First-principles data

formula & space group & case & theory & remark & computed band gap [eV] \\
\hline
Ta2NbMo3 & P4/mmm & - & HSE & - & 0.00 \\
TiMnIrNi & Pmmm & - & PBEsol+DMFT & not the ground state & 0.00 \\
In2AlSb3 & Cm & - & GGA-PBEsol & - & 0.15 \\
Ta2W3Nb2 & R-3m & - & HSE & - & 0.00 \\
TaZr2S5Se & P3m1 & - & GGA-PBEsol & - & 0.00 \\
Nb2TiAu2 & I4/mmm & - & r2SCAN-L & - & 0.00 \\
CuSc4AlTe8 & P-42m & - & HSEsol & - & 1.74 \\
TiSnSe4 & C2/m & - & r2SCAN+D3(BJ) & - & 0.00 \\
Cu5Ga & Cmmm & - & r²SCAN & - & 0.00 \\
Nb2Rh4ZnHg & Cmmm & - & HSE & - & 0.00 \\
Ac4N2SeO2 & C2/m & - & HSE & - & 1.69 \\
GaIn2BP4 & Pm & - & SCAN0 & - & 1.94 \\
Cs2AcLaSe3S & Pm & - & HSE & - & 3.09 \\
CsRbSrS2O8 & R3m & on the lattice of CsRbSrSe2O8 & HSE & - & 7.10 \\
Y2SiGe & Amm2 & - & revTPSS & - & 0.00 \\
VWAl & I4mm & - & SOGGA & - & 0.00 \\